Q: What does DFT (r2SCAN) give for hexagonal CaFe2Ni3 intermetallic (P6/mmm)?
A: The calculated density is 6.39 g cm⁻³, the signed distance to the hull of all other phases (positive above) is 31 meV per atom, the cohesive energy E_c is 4.31 eV per atom and the density of states at the Fermi level is 0.37 per eV per atom.

Task: estimate the DFT (r2SCAN) result for Hg5Zn3S8 (I-4m2).
Answer: calculated density 6.46 g cm⁻³, signed distance to the hull of all other phases (positive above) 41 meV per atom and cohesive energy E_c 2.38 eV per atom